First-principles data

We ran PBE+D3(BJ) on a two-dimensional structure of BiSbS2I2 [Pmc21, No. 26] (2 monolayers) and found that its mean distance to the nearest neighbour is 2.760 Å, its height between the outermost atoms is 21.59 Å and its mean spacing of the layers is 10.10 Å.